Cl on O's site next to F on O's site in alpha-Al2O3 (space group R-3c) (charge -1, spin 1/2, about C1 symmetry) was studied in HSE06 (remark: this charge is never the stable one), where its N↑ − N↓ summed over all Al atoms equals 0.69 electrons, its N↑ − N↓ summed over all Cl atoms equals 0.02 electrons, its N↑ − N↓ summed over all F atoms equals 0.05 electrons and its N↑ − N↓ summed over all O atoms equals 0.24 electrons.